trigonal W2SSe2Te (P3m1, trigonal), ordered, space group P3m1, 9% unlike pairs; rev-vdW-DF2 (remark: doubtful: a label or description may not fit the structure that was computed); energy per atom referenced to the P3m1-ordered phase with 22% unlike pairs -4.274 meV/atom